## La<sub>3</sub>Ti<sub>2</sub>AlO<sub>9</sub> (P-3m1, #164), +3% shear strain between [0001] and [11-20]
SevenNet-0 (machine-learned potential) results
strain energy E<sub>s</sub>: -2.921 meV per atom
shear stress: 1.835 GPa

## 4H-Ge (P6<sub>3</sub>/mmc, #194), +3% biaxial strain in the (0001) plane
LDA results
strain energy E<sub>s</sub>: 19.69 meV per atom
average in-plane stress (σ<sub>xx</sub> + σ<sub>yy</sub>)/2 (tensile > 0): 4.578 GPa

## Mn<sub>2</sub>CoNi (Pmmm, #47), +1.5% biaxial strain in the (100) plane
MEAM (force field) results
strain energy E<sub>s</sub>: 4.423 meV per atom
average in-plane stress (σ<sub>xx</sub> + σ<sub>yy</sub>)/2 (tensile > 0): 4.030 GPa

## Pb<sub>3</sub>S<sub>2</sub>Se (P-3m1, #164), +1.5% uniaxial strain along [0001], other dimensions held
PBE results
strain energy E<sub>s</sub>: 1.334 meV per atom
uniaxial stress (tension positive): 1.124 GPa

## InSe, 2D form, +2% biaxial strain in its plane
PBE results
strain energy E<sub>s</sub>: 5.307 meV per atom
average in-plane stress (tensile positive): 1.151 N/m

## ordered Ga<sub>0.75</sub>Al<sub>0.25</sub>P (Amm2, #38), +2% biaxial strain in the (001) plane
GFN1-xTB (tight binding) results
strain energy E<sub>s</sub>: 5.492 meV per atom
average in-plane stress (σ<sub>xx</sub> + σ<sub>yy</sub>)/2 (tensile > 0): 1.948 GPa

## ordered PbSe<sub>0.5</sub>S<sub>0.5</sub> (P4/mmm, #123), +1.6% uniaxial strain along [001]
PBE results
strain energy E<sub>s</sub>: 2.400 meV per atom
uniaxial stress (tension positive): 1.673 GPa

## Ca<sub>2</sub>WMoO<sub>8</sub> (C2, #5), -3.6% uniaxial strain along [010], other dimensions held
PET-MAD-S 1.6+D3(BJ) (machine-learned potential) results
strain energy E<sub>s</sub>: 3.464 meV per atom
uniaxial stress (tension positive): -1.995 GPa

## Mg<sub>4</sub>SnSiO<sub>8</sub> (F-43m, #216), +1.5% biaxial strain in the (001) plane
MACE-MPA-0 (machine-learned potential) results
strain energy E<sub>s</sub>: 3.464 meV per atom
average in-plane stress (σ<sub>xx</sub> + σ<sub>yy</sub>)/2 (tensile > 0): 3.336 GPa

## SnGeSeS3 (P1), -0.5% uniaxial strain along [001]
PBEsol results
strain energy E<sub>s</sub>: 0.076 meV per atom
uniaxial stress (tension positive): -0.149 GPa

## cubic SrTiO3 (Pm-3m), -0.8% uniaxial strain along [110]
PBEsol results
strain energy E<sub>s</sub>: 0.711 meV per atom
uniaxial stress (tension positive): -2.335 GPa

## HfZr<sub>2</sub>TaO<sub>8</sub> (P-4m2, #115), -3% biaxial strain in the (100) plane, other dimensions held
PET-OMAD-S (machine-learned potential) results
strain energy E<sub>s</sub>: 29.13 meV per atom
average in-plane stress (σ<sub>xx</sub> + σ<sub>yy</sub>)/2 (tensile > 0): -15.27 GPa

## ordered Zr<sub>0.5</sub>Ti<sub>0.5</sub>Si<sub>2</sub> (F222, #22), -0.8% biaxial strain in the (010) plane
PET-OMat-S (machine-learned potential) results
strain energy E<sub>s</sub>: 2.141 meV per atom
average in-plane stress (σ<sub>xx</sub> + σ<sub>yy</sub>)/2 (tensile > 0): -2.851 GPa

## LaAgSTe (P2<sub>1</sub>/c, #14), +1.6% biaxial strain in the (010) plane, other dimensions held
PBE results
strain energy E<sub>s</sub>: 4.560 meV per atom
average in-plane stress (σ<sub>xx</sub> + σ<sub>yy</sub>)/2 (tensile > 0): 1.767 GPa

## ordered InP<sub>0.5</sub>As<sub>0.5</sub> (P-4m2, #115), +2% biaxial strain in the (100) plane, other dimensions held
PET-OMat-S (machine-learned potential) results
strain energy E<sub>s</sub>: 8.525 meV per atom
average in-plane stress (σ<sub>xx</sub> + σ<sub>yy</sub>)/2 (tensile > 0): 2.317 GPa

## Al2PAs (R3m), -2.4% biaxial strain in the (11-20) plane
PBE+D4 results
strain energy E<sub>s</sub>: 13.03 meV per atom
average in-plane stress (σ<sub>xx</sub> + σ<sub>yy</sub>)/2 (tensile > 0): -4.091 GPa

## BiSb<sub>3</sub>S<sub>3</sub>Te<sub>3</sub>, 2D form, +3% biaxial strain in its plane
PET-OMat-S+D3(BJ) (machine-learned potential) results
strain energy E<sub>s</sub>: 11.05 meV per atom
average in-plane stress (tensile positive): 1.920 N/m

## ordered Al<sub>0.5</sub>In<sub>0.5</sub>N (R3m, #160), -1% biaxial strain in the (0001) plane
PBEsol results
strain energy E<sub>s</sub>: 2.862 meV per atom
average in-plane stress (σ<sub>xx</sub> + σ<sub>yy</sub>)/2 (tensile > 0): -3.458 GPa

## GaInAsSb (P3m1, #156), +0.75% biaxial strain in the (0001) plane
r2SCAN results
strain energy E<sub>s</sub>: 1.164 meV per atom
average in-plane stress (σ<sub>xx</sub> + σ<sub>yy</sub>)/2 (tensile > 0): 0.858 GPa

## Ta2Nb2VMoN6 (P-6), +2% uniaxial strain along [0001]
PET-OMAD-S (machine-learned potential) results
strain energy E<sub>s</sub>: 6.662 meV per atom
uniaxial stress (tension positive): 9.916 GPa

## WSeTe (P-6m2, #187), +0.75% biaxial strain in the (0001) plane
PBE+D3(BJ) results
strain energy E<sub>s</sub>: 1.436 meV per atom
average in-plane stress (σ<sub>xx</sub> + σ<sub>yy</sub>)/2 (tensile > 0): 1.407 GPa

## GeSi<sub>2</sub>O<sub>6</sub> (C2, #5), +1.5% uniaxial strain along [001], other dimensions held
PBE results
strain energy E<sub>s</sub>: 0.613 meV per atom
uniaxial stress (tension positive): 1.375 GPa

## Ga2PSb (R3m), -2.4% biaxial strain in the (11-20) plane
PET-MAD-S 1.6 (machine-learned potential) results
strain energy E<sub>s</sub>: 12.36 meV per atom
average in-plane stress (σ<sub>xx</sub> + σ<sub>yy</sub>)/2 (tensile > 0): -3.450 GPa

## RhPtPb<sub>4</sub> (Cmme, #67), +2% uniaxial strain along [100]
MACE-MPA-0 (machine-learned potential) results
strain energy E<sub>s</sub>: 2.276 meV per atom
uniaxial stress (tension positive): 1.510 GPa

## W<sub>4</sub>MoCAs<sub>4</sub> (P3m1, #156), -1.5% biaxial strain in the (11-20) plane
PET-MAD-S 1.6 (machine-learned potential) results
strain energy E<sub>s</sub>: 8.452 meV per atom
average in-plane stress (σ<sub>xx</sub> + σ<sub>yy</sub>)/2 (tensile > 0): -6.010 GPa

## ordered W<sub>0.5</sub>Mo<sub>0.5</sub>O<sub>3</sub>, 2D form, -0.75% biaxial strain in its plane
PET-OMat-S (machine-learned potential) results
strain energy E<sub>s</sub>: 1.472 meV per atom
average in-plane stress (tensile positive): -1.770 N/m

## ordered Sn<sub>0.375</sub>Si<sub>0.625</sub> (P-43m, #215), +2.4% uniaxial strain along [111], other dimensions held
PBEsol results
strain energy E<sub>s</sub>: 6.041 meV per atom
uniaxial stress (tension positive): 3.151 GPa

## Ta<sub>3</sub>NbN<sub>4</sub>O<sub>4</sub> (Cm, #8), -1% biaxial strain in the (100) plane
SevenNet-l3i5 (machine-learned potential) results
strain energy E<sub>s</sub>: 2.494 meV per atom
average in-plane stress (σ<sub>xx</sub> + σ<sub>yy</sub>)/2 (tensile > 0): -2.885 GPa

## BaSrFeBiO6 (F-43m), +3.6% biaxial strain in the (001) plane, other dimensions held
MACE-MPA-0 (machine-learned potential) results
remark: not the ground state
strain energy E<sub>s</sub>: 29.09 meV per atom
average in-plane stress (σ<sub>xx</sub> + σ<sub>yy</sub>)/2 (tensile > 0): 8.101 GPa

## In<sub>6</sub>P<sub>5</sub>As (C222, #21), +3% biaxial strain in the (001) plane
PBEsol results
strain energy E<sub>s</sub>: 11.45 meV per atom
average in-plane stress (σ<sub>xx</sub> + σ<sub>yy</sub>)/2 (tensile > 0): 2.356 GPa

## MgCdW2O8 (P2), +2.4% uniaxial strain along [001]
r2SCAN results
strain energy E<sub>s</sub>: 3.926 meV per atom
uniaxial stress (tension positive): 4.580 GPa

## IrCo (R-3m, #166), +2.4% uniaxial strain along [11-20]
PET-OMat-S (machine-learned potential) results
strain energy E<sub>s</sub>: 8.279 meV per atom
uniaxial stress (tension positive): 8.296 GPa